First-principles data

STAS (Sr3Al3TaSi2O14) / hybrid DFT (HSE06) / electronic permittivity: 2.94 / lowest optical vibration at Γ: 75 cm⁻¹ / highest vibration at Γ, with the longitudinal shift: 1058 cm⁻¹